Simulation summary

## Ba3Ca3AsP5 (R3)
HSE12 results
CBM effective mass: 0.28 m0

## HfMo2O8 (Pmn21)
TM results
CBM effective mass: 0.91 m0

## Rb2PdBr4Cl2 (#139)
rev-vdW-DF2 results
CBM effective mass: 0.59 m0